Simulation summary

Compound	Symmetry	System	Method	Remark	Result	experiment
VCr2Mn	F-43m	neutral Cr vacancy (next to 4 Cr and 4 V), 32-atom cell, from the pure elements	PET-OMat-S (machine-learned potential)	-	ΔE<sub>f</sub> 2.2 eV	-
Ti5Au2Al	I4/mmm	-	MGGAC	-	density of states within about 0.4 eV of the Fermi energy 0.946 states/eV per atom	-
CuPd<sub>2</sub>Ta	I4/mmm	-	BLYP	doubtful: it includes the strain energy of another functional's geometry	formation energy per atom -0.2 eV per atom	-
cubic O<sub>3</sub>W	-	-	PET-OMAD-S (machine-learned potential)	-	bulk elastic modulus 234 GPa	O3W (P21/c): bulk modulus = 27 GPa